LiAg (space group R-3m) by RPA@r²SCAN => formation energy per atom -0.10 eV/atom
B3 magnesium selenide, (111) biaxial strain, ε = -1.2% by r²SCAN+D3(BJ) => static ε_r 6.5
CdGa2Te4 (cadmium gallium telluride) (space group R-3m) by r²SCAN => calculated energy gap 0.00 eV
TiZrCSe (space group R3m) by RPA@r²SCAN (remark: doubtful: it includes the strain energy of another functional's geometry) => formation energy per atom -1.24 eV/atom
Ta2LiNaS4 (space group P-3m1) by DD-PBE0 => calculated energy gap 1.01 eV
Ta2WTi (space group Fm-3m) by LDA (remark: without LO-TO splitting) => ω_max(Γ) 228 cm⁻¹
3R-niobium disulfide (space group R3m) by OFR2 => density of states within about 0.2 eV of the Fermi energy 0.956 states/eV per atom, mean Fermi velocity ⟨v_F⟩ 2.127 10⁵ m/s
TaCaO3 (space group R3c) by GGA-PBEsol => C33 147.4 GPa, C44 81.56 GPa, ν (Hill average) 0.351, aggregate compressional wave velocity V_P 5.717 km s⁻¹, transverse elastic wave velocity in the polycrystal 2.741 km s⁻¹, Debye characteristic temperature from elastic data 397.7 K
ZnLuAsO (space group P4/nmm) by LAK (remark: doubtful: it includes the strain energy of another functional's geometry) => formation energy per atom -1.92 eV/atom
Zn2MgCl6 (space group C2/m) by LDA => formation energy per atom -1.55 eV/atom
PdNb4 (space group Fmmm) by HSE => mean atomic volume 17.1 Å³ per atom
VHfSi (space group P4/nmm) by SCAN => formation energy per atom -0.75 eV/atom